DFT results

We ran r2SCAN+rVV10 on a surface O atom (bonded to 2 Ta, and to Ta of the adsorbate; 1.9 Å below the adsorbate-free surface's top heavy atom) beside the adsorbed product of the step O-Ta(NMe2)4* + H2O → O-Ta(NMe2)3(OH)* + HNMe2 (earlier: Ta(NMe2)5 binds at O-H and loses NMe2 as HNMe2) on amorphous Ta$_{2}$O$_{5}$ surface at a coverage of 4.7 OH per nm² (adsorbed at an areal density of 0.79/nm²) (remark: one small patch, and a learned potential made the glass; the surface is metastable, as it has a lower form; the product may have lower forms) and found that its shortest bond length O-Ta is 1.99 Å, its longest bond length O-Ta is 2.14 Å and its bond length O-Ta (to the adsorbate) is 2.07 Å.